## hexagonal HoPtSn in P6̄2m, no. 189
r2SCAN meta-GGA results
remark: 4f levels left out
calculated band-gap energy: 0.00 eV

## Rb2TlMgF6 in Fm-3m
r2SCAN+U results
calculated band-gap energy: 0.25 eV